Calculated properties

crystal	space group	method	closest Mg–Sn contact distance [Å]	closest Sr–Sn contact distance [Å]
SrMgSn	P-62m	DFT-r2SCAN	3.03	3.38